{"compound": "Ba2TiSnO6", "space_group": "Amm2", "system": "+2.4% uniaxial strain along [001]", "method": "PET-MAD-S 1.6 (machine-learned potential)", "energy relative to the unstrained cell [meV/atom]": 4.772, "uniaxial stress, positive in tension [GPa]": 4.586}
{"compound": "Hf3ZrO8", "space_group": "Pmm2", "system": "+1% uniaxial strain along [010]", "method": "DFT-PBE", "energy relative to the unstrained cell [meV/atom]": 0.707, "uniaxial stress, positive in tension [GPa]": 2.099}